Simulation summary

## rutile O2Ti (P42/mnm), (001) in-plane biaxial strain of -1%
GW (G₀W₀@PBE) results
calculated band gap: 3.15 eV
measured: unstrained O2Ti (rutile, P42/mnm): band gap = 3.0 eV

## SnSSe (P3m1), +2.4% uniaxial strain along [1-100], other dimensions held
SCAN results
calculated smallest direct gap: 1.176 eV

## trigonal CNbTa (P3m1), (0001) in-plane biaxial strain of +0.75%
PET-MAD-S 1.6 (machine-learned potential) results
energy relative to the unstrained cell: 2.041 meV/atom
mean in-plane stress, positive in tension: 3.088 GPa

## rhombohedral B2O6PbSn (R-3)
SevenNet-0 (machine-learned potential) results
formation energy: -2.03 eV/atom

## hexagonal In2NiO6Sn (P-6m2), (0001) in-plane biaxial strain of +3.6%
LAK results
density of states within about 0.2 eV of the Fermi level: 0.139 states/eV per atom

## cubic AgAu2Sn (F-43m), with the lattice vectors of AgPd2Sn
DFT (PBE) results
calculated band gap: 0.00 eV

## cubic Ba2S6TaY (Fm-3m), P = 4 GPa
PBE0@PBE results
calculated smallest direct gap: 1.960 eV

## cubic AuCu (Pm-3m), with the lattice vectors of CuZn
DFT (PBE) results
density of states within about 0.2 eV of the Fermi level: 0.253 states/eV per atom
mean Fermi velocity: 13.76 10⁵ m/s